crystal	system	theory	remark	relaxation energy in charge state -1, from the equilibrium geometry of charge state -2 [eV]
low quartz (SiO₂)	point defect Se_O, net spin 1 μB at charge -1 and 0 μB at charge -2, in a metastable form at charge -2	r²SCAN	one charge is never the lowest (negative U); it has rearranged away from the named sites; one charge would lose its carrier to a band; such values missed their lab check	3.24